Simulation summary

Q: What does SCAN give for Ga3AlN2As2 (P3m1)?
A: The electronic DOS in a window of about ±0.4 eV centered on the Fermi energy is 0.096 states/eV per atom.

Q: What does PBEsol give for Au8Cu4Bi (C2/m, no. 12)?
A: The electronic DOS in a window of about ±0.4 eV centered on the Fermi energy is 0.367 states/eV per atom.

Task: estimate the HSEsol result for Nb2F5 (Im-3m, no. 229) (remark: doubtful: the average over energy may be far from the value at the Fermi level itself, and can even change the other way).
Answer: electronic DOS in a window of about ±0.4 eV centered on the Fermi energy 0.134 states/eV per atom

Task: estimate the r2SCAN+rVV10 result for LaPtNi2Pd2 (Cmmm, no. 65).
Answer: electronic DOS in a window of about ±0.4 eV centered on the Fermi energy 0.885 states/eV per atom and enthalpy of mixing ΔH_mix from the Cmmm end members LaPtPd4 and LaPtNi4 30.69 meV per atom